Task: estimate the LAK on r2SCAN geometries result for an O atom (bonded to 2 In and 2 Zn at 1.99 to 2.26 Å) in InGaZnO₄ (amorphous, low density, 5.24 g/cm³) (defect-free, melt-quenched sample 1) (remark: such values missed their lab check; a learned potential made the glass).
Answer: quadrupole coupling C_Q of ¹⁷O -1.46 MHz